- clean W(110), (cyclopentadienyl)tris(dimethylamido)hafnium adsorbed on a full inhibitor layer of trimethoxy(propyl)silane (bound by Si(nPr)(OMe)3 → SiC5H13O2* + CH2O* + ½ H2; 2.0 per nm²), less one molecule per cell,, supercell area of 1.48 nm²: optB88-vdW//r2SCAN+rVV10 (remark: not checked against measurements; the reference layer relaxed to a lower form) adsorption energy of the intact molecule, negative when bound -1.66 eV
- bare C54-TiSi2(001) slab, tricarbonyl(cycloheptatriene)molybdenum adsorbed, supercell area of 1.57 nm²: rev-vdW-DF2//r2SCAN+rVV10 (remark: not checked against measurements; a lower, reacted state exists; includes a rearrangement of the surface; the adsorbed molecule has a nearly broken bond; the slab has a lower form) adsorption energy of the intact molecule, negative when bound -2.98 eV